Relaxed structures from a DFT study of Ni on Ge's site at the Lomer edge dislocation in Ge (Fd-3m)

They can include metastable forms and reference structures, such as a clean host or a free molecule. Learned potentials proposed many of the starting structures, and made any amorphous part.

The defect in the dipole's cell (Ge559Ni, net moment 2 μB), relaxed in r2SCAN:
560
Lattice="19.962 -20.1924 -2.0262 19.9653 20.1924 1.9898 0 0 16.0607" pbc="T T T"
Ge 19.941 -18.029 -0.019
Ge 22.087 -16.595 -0.021
Ge 18.032 -16.544 -0.018
Ge 20.482 -12.271 -0.019
Ge 24.494 -12.274 -0.024
Ge 16.587 -12.199 -0.014
Ge 12.665 -12.082 -0.012
Ge 26.564 -10.851 -0.026
Ge 10.652 -10.76 -0.01
Ge 14.663 -10.754 -0.014
Ge 18.56 -10.783 -0.016
Ge 22.494 -10.821 -0.022
Ge 8.647 -6.769 -0.008
Ge 12.642 -6.767 -0.012
Ge 16.518 -6.602 -0.014
Ge 20.393 -6.488 -0.02
Ge 24.425 -6.453 -0.024
Ge 28.556 -6.31 -0.027
Ge 32.658 -6.309 -0.031
Ge 10.643 -5.471 -0.01
Ge 6.782 -5.262 -0.008
Ge 14.506 -5.26 -0.012
Ge 18.355 -5.052 -0.017
Ge 22.335 -5.032 -0.021
Ge 26.398 -4.959 -0.025
Ge 34.814 -4.957 -0.032
Ge 30.605 -4.776 -0.027
Ge 9.395 -1.307 -0.009
Ge 11.889 -1.307 -0.01
Ge 5.626 -0.819 -0.002
Ge 15.654 -0.817 -0.015
Ge 1.588 -0.742 0.002
Ge 19.69 -0.743 -0.017
Ge 23.732 -0.692 -0.02
Ge 37.467 -0.683 -0.028
Ge 27.831 -0.559 -0.029
Ge 33.357 -0.535 -0.036
Ge 19.655 -19.449 1.989
Ge 22.318 -15.162 1.984
Ge 18.335 -15.135 1.987
Ge 20.38 -13.702 1.984
Ge 24.413 -13.742 1.982
Ge 16.526 -13.559 1.999
Ge 10.647 -9.422 1.996
Ge 14.663 -9.417 1.995
Ge 18.559 -9.392 1.993
Ge 22.496 -9.369 1.985
Ge 26.567 -9.346 1.982
Ge 30.607 -9.337 1.979
Ge 8.633 -8.101 1.998
Ge 12.658 -8.097 1.996
Ge 16.588 -7.972 1.994
Ge 20.488 -7.915 1.989
Ge 24.498 -7.921 1.984
Ge 28.58 -7.829 1.98
Ge 10.643 -4.17 1.998
Ge 6.868 -3.901 1.999
Ge 14.419 -3.899 1.996
Ge 18.172 -3.636 1.99
Ge 22.156 -3.598 1.987
Ge 26.272 -3.495 1.983
Ge 34.941 -3.494 1.976
Ge 30.615 -3.237 1.979
Ge 8.87 -2.596 1.998
Ge 12.415 -2.596 1.998
Ge 5.186 -2.219 2.003
Ge 16.098 -2.215 1.992
Ge 20.051 -2.152 1.99
Ge 24.073 -2.112 1.987
Ge 37.136 -2.112 1.972
Ge 28.241 -1.971 1.983
Ge 32.978 -1.96 1.976
Ge 8.256 1.972 2.001
Ge 13.018 1.973 1.994
Ge 4.059 2.114 2.005
Ge 17.201 2.115 1.99
Ge 21.245 2.16 1.987
Ge 25.236 2.224 1.985
Ge 35.829 2.245 1.974
Ni 32.506 2.451 1.981
Ge 28.975 2.597 1.981
Ge 10.637 3.241 1.998
Ge 6.275 3.494 2.001
Ge 14.994 3.495 1.995
Ge 19.125 3.6 1.99
Ge 23.138 3.636 1.988
Ge 26.943 3.9 1.982
Ge 30.919 4.04 1.979
Ge 34.136 4.009 1.979
Ge 8.617 7.825 1.999
Ge 12.672 7.825 1.996
Ge 16.758 7.919 1.993
Ge 20.775 7.918 1.989
Ge 24.677 7.978 1.984
Ge 28.619 8.09 1.981
Ge 10.644 9.332 1.998
Ge 14.686 9.342 1.995
Ge 18.761 9.368 1.992
Ge 22.703 9.399 1.986
Ge 26.608 9.413 1.983
Ge 24.741 13.58 1.983
Ge 16.828 13.739 1.994
Ge 20.86 13.701 1.989
Ge 22.901 15.13 1.987
Ge 18.917 15.159 1.991
Ge 31.852 1.363 3.906
Ge 20.033 -18.038 3.995
Ge 18.154 -16.553 3.995
Ge 22.139 -16.594 3.993
Ge 20.48 -12.274 3.995
Ge 24.493 -12.275 3.99
Ge 16.586 -12.198 4.01
Ge 12.657 -12.06 4.021
Ge 26.564 -10.852 3.988
Ge 10.643 -10.75 4.009
Ge 14.666 -10.75 4.007
Ge 18.561 -10.784 4.002
Ge 22.492 -10.823 3.992
Ge 8.647 -6.77 4.006
Ge 12.641 -6.767 4.004
Ge 16.518 -6.602 4.002
Ge 20.393 -6.488 3.996
Ge 24.425 -6.453 3.991
Ge 28.557 -6.31 3.988
Ge 32.658 -6.309 3.986
Ge 10.642 -5.471 4.005
Ge 6.782 -5.263 4.007
Ge 14.506 -5.26 4.004
Ge 18.355 -5.052 3.998
Ge 22.335 -5.032 3.995
Ge 26.398 -4.959 3.99
Ge 34.814 -4.958 3.983
Ge 30.605 -4.776 3.985
Ge 9.394 -1.307 4.005
Ge 11.888 -1.306 4.005
Ge 5.624 -0.819 4.009
Ge 15.654 -0.816 3.999
Ge 1.587 -0.744 4.01
Ge 19.69 -0.742 3.996
Ge 23.732 -0.691 3.992
Ge 37.466 -0.683 3.972
Ge 27.831 -0.557 3.994
Ge 33.354 -0.537 3.989
Ge 7.855 0.556 4.009
Ge 13.424 0.558 4.002
Ge 3.743 0.693 4.012
Ge 17.532 0.697 3.998
Ge 21.577 0.749 3.995
Ge 25.613 0.818 3.995
Ge 35.572 0.816 3.983
Ge 29.381 1.289 4.006
Ge 10.643 4.775 4.006
Ge 6.426 4.956 4.008
Ge 14.86 4.957 4.002
Ge 18.932 5.034 3.996
Ge 22.92 5.054 3.992
Ge 26.768 5.258 3.983
Ge 34.475 5.303 4.001
Ge 30.68 5.427 3.956
Ge 8.587 6.305 4.006
Ge 12.697 6.306 4.003
Ge 16.835 6.451 4
Ge 20.875 6.488 3.995
Ge 24.755 6.605 3.989
Ge 28.661 6.726 3.963
Ge 32.616 6.808 4.007
Ge 14.685 10.847 4.002
Ge 18.759 10.821 4
Ge 22.7 10.794 3.993
Ge 26.604 10.758 3.989
Ge 24.676 12.206 3.991
Ge 16.754 12.271 4.001
Ge 20.768 12.272 3.996
Ge 12.67 12.364 4.004
Ge 23.08 16.55 3.995
Ge 19.093 16.594 3.998
Ge 21.199 18.034 3.995
Ge 19.676 -19.446 6.004
Ge 22.327 -15.16 6.001
Ge 18.35 -15.135 6.003
Ge 20.387 -13.7 6.003
Ge 24.418 -13.741 5.998
Ge 16.515 -13.581 6.008
Ge 10.642 -9.418 6.017
Ge 14.663 -9.414 6.014
Ge 18.559 -9.392 6.01
Ge 22.496 -9.37 6
Ge 26.567 -9.347 5.997
Ge 30.607 -9.339 5.994
Ge 8.629 -8.098 6.016
Ge 12.656 -8.097 6.012
Ge 16.589 -7.971 6.011
Ge 20.489 -7.915 6.005
Ge 24.498 -7.921 5.998
Ge 28.58 -7.831 5.995
Ge 10.642 -4.169 6.012
Ge 6.867 -3.899 6.013
Ge 14.419 -3.897 6.01
Ge 18.172 -3.634 6.004
Ge 22.155 -3.597 6.001
Ge 26.267 -3.498 5.999
Ge 34.942 -3.493 5.99
Ge 30.601 -3.246 5.997
Ge 8.869 -2.595 6.013
Ge 12.414 -2.596 6.012
Ge 5.186 -2.217 6.017
Ge 16.097 -2.213 6.007
Ge 20.05 -2.15 6.004
Ge 24.072 -2.109 6.001
Ge 37.135 -2.105 5.982
Ge 28.237 -1.976 5.999
Ge 32.96 -1.975 5.993
Ge 8.268 1.972 6.016
Ge 13.016 1.974 6.009
Ge 4.095 2.112 6.019
Ge 17.19 2.115 6.005
Ge 21.214 2.157 6.002
Ge 25.168 2.218 6
Ge 36.044 2.221 5.983
Ge 28.851 2.606 5.992
Ge 32.385 2.564 5.978
Ge 10.641 3.239 6.013
Ge 6.294 3.494 6.016
Ge 14.989 3.496 6.01
Ge 19.107 3.602 6.006
Ge 23.093 3.64 6.003
Ge 26.845 3.904 5.996
Ge 34.364 3.906 5.986
Ge 30.636 4.169 5.99
Ge 8.617 7.824 6.014
Ge 12.672 7.825 6.011
Ge 16.759 7.919 6.007
Ge 20.776 7.917 6.002
Ge 24.679 7.976 5.996
Ge 28.63 8.073 5.977
Ge 10.644 9.332 6.012
Ge 14.686 9.341 6.009
Ge 18.762 9.367 6.006
Ge 22.705 9.397 5.999
Ge 26.618 9.402 5.986
Ge 24.74 13.58 5.998
Ge 16.827 13.739 6.009
Ge 20.86 13.7 6.004
Ge 22.9 15.13 6.001
Ge 18.917 15.158 6.005
Ge 20.041 -18.038 8.011
Ge 18.164 -16.552 8.012
Ge 22.145 -16.593 8.009
Ge 20.484 -12.273 8.011
Ge 24.495 -12.274 8.006
Ge 16.584 -12.21 8.017
Ge 12.659 -12.083 8.019
Ge 26.565 -10.852 8.004
Ge 10.645 -10.761 8.02
Ge 14.663 -10.76 8.017
Ge 18.557 -10.791 8.015
Ge 22.494 -10.823 8.008
Ge 8.642 -6.766 8.022
Ge 12.64 -6.765 8.018
Ge 16.519 -6.598 8.016
Ge 20.394 -6.486 8.01
Ge 24.424 -6.455 8.007
Ge 28.554 -6.314 8.004
Ge 32.658 -6.312 8
Ge 10.641 -5.47 8.02
Ge 6.779 -5.259 8.021
Ge 14.505 -5.258 8.018
Ge 18.356 -5.049 8.013
Ge 22.336 -5.03 8.01
Ge 26.397 -4.96 8.007
Ge 34.815 -4.96 7.998
Ge 30.604 -4.782 8.002
Ge 9.396 -1.308 8.02
Ge 11.889 -1.307 8.02
Ge 5.631 -0.821 8.026
Ge 15.653 -0.817 8.014
Ge 1.599 -0.747 8.027
Ge 19.688 -0.743 8.012
Ge 23.729 -0.693 8.009
Ge 37.484 -0.692 7.993
Ge 27.833 -0.555 8.004
Ge 33.383 -0.56 7.999
Ge 7.86 0.556 8.024
Ge 13.424 0.558 8.017
Ge 3.754 0.694 8.027
Ge 17.531 0.698 8.013
Ge 21.573 0.75 8.01
Ge 25.607 0.822 8.009
Ge 35.609 0.825 7.994
Ge 29.366 1.314 8.002
Ge 31.855 1.308 8.006
Ge 10.644 4.775 8.02
Ge 6.43 4.957 8.023
Ge 14.858 4.958 8.017
Ge 18.925 5.036 8.013
Ge 22.907 5.057 8.01
Ge 26.754 5.265 8.003
Ge 34.47 5.267 7.997
Ge 30.622 5.47 8.001
Ge 8.59 6.306 8.021
Ge 12.697 6.306 8.019
Ge 16.831 6.453 8.016
Ge 20.867 6.492 8.012
Ge 24.742 6.609 8.006
Ge 28.623 6.766 8.001
Ge 32.61 6.779 8.001
Ge 26.607 10.75 7.997
Ge 14.686 10.846 8.017
Ge 18.759 10.82 8.014
Ge 22.7 10.792 8.007
Ge 24.679 12.2 8.001
Ge 16.755 12.27 8.015
Ge 20.768 12.271 8.01
Ge 12.67 12.362 8.018
Ge 19.092 16.597 8.01
Ge 23.08 16.551 8.009
Ge 21.199 18.037 8.008
Ge 19.676 -19.447 10.019
Ge 22.327 -15.16 10.018
Ge 18.35 -15.136 10.022
Ge 20.387 -13.701 10.019
Ge 24.418 -13.741 10.014
Ge 16.515 -13.582 10.025
Ge 10.641 -9.417 10.023
Ge 14.663 -9.413 10.02
Ge 18.559 -9.392 10.019
Ge 22.494 -9.372 10.016
Ge 26.565 -9.349 10.013
Ge 30.607 -9.339 10.01
Ge 8.628 -8.097 10.028
Ge 12.655 -8.096 10.025
Ge 16.589 -7.97 10.021
Ge 20.488 -7.914 10.018
Ge 24.496 -7.923 10.015
Ge 28.578 -7.833 10.011
Ge 10.643 -4.17 10.028
Ge 6.868 -3.901 10.03
Ge 14.419 -3.898 10.026
Ge 18.172 -3.634 10.021
Ge 22.155 -3.597 10.017
Ge 26.269 -3.495 10.013
Ge 34.948 -3.498 10.007
Ge 30.606 -3.245 10.009
Ge 8.87 -2.595 10.028
Ge 12.415 -2.596 10.028
Ge 5.188 -2.218 10.034
Ge 16.097 -2.214 10.022
Ge 20.05 -2.151 10.02
Ge 24.071 -2.11 10.017
Ge 37.142 -2.11 10.002
Ge 28.24 -1.97 10.013
Ge 32.974 -1.977 10.006
Ge 8.271 1.972 10.031
Ge 13.016 1.973 10.025
Ge 4.1 2.112 10.035
Ge 17.189 2.115 10.021
Ge 21.211 2.157 10.018
Ge 25.164 2.22 10.016
Ge 36.056 2.219 10.004
Ge 28.842 2.601 10.012
Ge 32.389 2.596 10.011
Ge 10.642 3.239 10.028
Ge 6.298 3.495 10.031
Ge 14.988 3.496 10.025
Ge 19.105 3.602 10.021
Ge 23.09 3.641 10.018
Ge 26.841 3.906 10.013
Ge 34.383 3.909 10.008
Ge 30.619 4.171 10.01
Ge 8.618 7.824 10.029
Ge 12.672 7.825 10.027
Ge 16.757 7.919 10.024
Ge 20.772 7.919 10.02
Ge 24.673 7.98 10.015
Ge 28.606 8.097 10.012
Ge 10.644 9.332 10.028
Ge 14.685 9.342 10.025
Ge 18.759 9.369 10.023
Ge 22.699 9.399 10.016
Ge 26.601 9.42 10.013
Ge 24.744 13.573 10.012
Ge 16.829 13.738 10.023
Ge 20.859 13.701 10.018
Ge 22.903 15.126 10.015
Ge 18.917 15.161 10.018
Ge 20.034 -18.039 12.028
Ge 18.155 -16.554 12.028
Ge 22.14 -16.594 12.025
Ge 20.479 -12.275 12.028
Ge 24.492 -12.276 12.023
Ge 16.585 -12.198 12.022
Ge 12.656 -12.06 12.016
Ge 26.563 -10.852 12.021
Ge 14.665 -10.75 12.027
Ge 18.56 -10.784 12.027
Ge 22.491 -10.824 12.025
Ge 10.642 -10.75 12.031
Ge 8.646 -6.77 12.038
Ge 12.641 -6.766 12.033
Ge 16.518 -6.602 12.031
Ge 20.393 -6.488 12.025
Ge 24.424 -6.454 12.021
Ge 28.554 -6.313 12.017
Ge 32.658 -6.311 12.015
Ge 10.642 -5.471 12.035
Ge 6.781 -5.262 12.038
Ge 14.505 -5.26 12.033
Ge 18.355 -5.051 12.028
Ge 22.335 -5.031 12.025
Ge 26.397 -4.96 12.02
Ge 34.814 -4.958 12.015
Ge 30.604 -4.781 12.016
Ge 9.396 -1.308 12.036
Ge 11.889 -1.307 12.035
Ge 5.631 -0.821 12.042
Ge 15.653 -0.817 12.03
Ge 1.599 -0.749 12.043
Ge 19.688 -0.743 12.028
Ge 23.729 -0.693 12.025
Ge 37.484 -0.692 12.011
Ge 27.834 -0.555 12.022
Ge 33.383 -0.56 12.014
Ge 7.86 0.556 12.039
Ge 13.424 0.558 12.032
Ge 3.754 0.694 12.043
Ge 17.53 0.697 12.028
Ge 21.573 0.749 12.025
Ge 25.607 0.822 12.023
Ge 35.608 0.825 12.013
Ge 29.366 1.313 12.021
Ge 31.855 1.308 12.015
Ge 10.644 4.775 12.036
Ge 6.43 4.956 12.04
Ge 14.858 4.958 12.033
Ge 18.925 5.035 12.029
Ge 22.907 5.057 12.026
Ge 26.754 5.265 12.023
Ge 34.47 5.266 12.02
Ge 30.622 5.469 12.018
Ge 8.59 6.306 12.037
Ge 12.697 6.306 12.035
Ge 16.832 6.452 12.031
Ge 20.867 6.492 12.028
Ge 24.742 6.609 12.023
Ge 28.624 6.766 12.022
Ge 32.61 6.778 12.015
Ge 14.686 10.846 12.033
Ge 18.759 10.821 12.031
Ge 22.699 10.794 12.025
Ge 26.606 10.752 12.029
Ge 24.678 12.203 12.026
Ge 16.755 12.271 12.032
Ge 20.767 12.274 12.027
Ge 12.67 12.362 12.034
Ge 23.083 16.548 12.024
Ge 19.097 16.593 12.028
Ge 21.204 18.034 12.024
Ge 19.656 -19.448 14.034
Ge 22.317 -15.162 14.035
Ge 18.332 -15.137 14.038
Ge 20.378 -13.703 14.038
Ge 24.412 -13.743 14.031
Ge 16.525 -13.56 14.033
Ge 10.647 -9.422 14.044
Ge 14.663 -9.416 14.039
Ge 18.558 -9.392 14.036
Ge 22.496 -9.369 14.03
Ge 26.567 -9.346 14.028
Ge 30.607 -9.338 14.025
Ge 8.633 -8.1 14.046
Ge 12.657 -8.097 14.04
Ge 16.587 -7.972 14.038
Ge 20.488 -7.915 14.034
Ge 24.498 -7.92 14.029
Ge 28.58 -7.83 14.026
Ge 10.643 -4.17 14.043
Ge 6.867 -3.9 14.046
Ge 14.419 -3.899 14.041
Ge 18.172 -3.635 14.036
Ge 22.155 -3.597 14.032
Ge 26.266 -3.498 14.027
Ge 34.943 -3.492 14.024
Ge 30.602 -3.245 14.021
Ge 8.87 -2.595 14.044
Ge 12.415 -2.596 14.043
Ge 5.187 -2.217 14.049
Ge 16.097 -2.214 14.038
Ge 20.05 -2.151 14.036
Ge 24.072 -2.11 14.033
Ge 37.135 -2.105 14.022
Ge 28.237 -1.976 14.026
Ge 32.96 -1.974 14.02
Ge 8.268 1.972 14.047
Ge 13.017 1.973 14.04
Ge 17.191 2.114 14.036
Ge 21.215 2.157 14.033
Ge 25.169 2.217 14.032
Ge 36.045 2.221 14.024
Ge 28.851 2.605 14.032
Ge 32.386 2.563 14.045
Ge 10.642 3.239 14.044
Ge 6.295 3.494 14.047
Ge 14.989 3.496 14.04
Ge 19.108 3.601 14.037
Ge 23.095 3.64 14.034
Ge 26.846 3.904 14.03
Ge 34.365 3.906 14.031
Ge 30.637 4.168 14.029
Ge 8.616 7.824 14.045
Ge 12.672 7.825 14.042
Ge 16.759 7.919 14.039
Ge 20.776 7.918 14.036
Ge 24.678 7.978 14.033
Ge 28.628 8.075 14.045
Ge 10.643 9.331 14.044
Ge 14.686 9.341 14.041
Ge 18.762 9.367 14.039
Ge 22.704 9.398 14.032
Ge 26.617 9.403 14.039
Ge 24.74 13.581 14.031
Ge 16.829 13.739 14.041
Ge 20.859 13.702 14.037
Ge 22.899 15.133 14.033
Ge 18.916 15.162 14.038
Ge 4.095 2.112 14.051
Ge 13.424 0.558 16.047
Ge 17.533 0.697 16.044
Ge 21.578 0.748 16.04
Ge 25.614 0.816 16.037
Ge 35.574 0.817 16.024
Ge 29.382 1.287 16.017
Ge 14.86 4.957 16.048
Ge 18.931 5.034 16.044
Ge 22.919 5.054 16.043
Ge 26.766 5.259 16.042
Ge 34.474 5.302 16.017
Ge 16.835 6.451 16.047
Ge 20.875 6.489 16.044
Ge 24.754 6.606 16.04
Ge 32.616 6.807 16.009
Ge 14.686 10.846 16.048
Ge 18.759 10.821 16.046
Ge 22.699 10.794 16.039
Ge 26.603 10.758 16.038
Ge 24.676 12.206 16.037
Ge 16.755 12.27 16.047
Ge 20.768 12.272 16.042
Ge 12.67 12.363 16.05
Ge 19.092 16.598 16.047
Ge 23.08 16.553 16.043
Ge 21.199 18.039 16.043
Ge 7.856 0.556 16.054
Ge 3.745 0.693 16.058
Ge 31.852 1.363 16.117
Ge 10.642 4.775 16.051
Ge 6.425 4.956 16.055
Ge 30.678 5.428 16.063
Ge 8.587 6.305 16.053
Ge 12.697 6.306 16.05
Ge 28.66 6.728 16.059
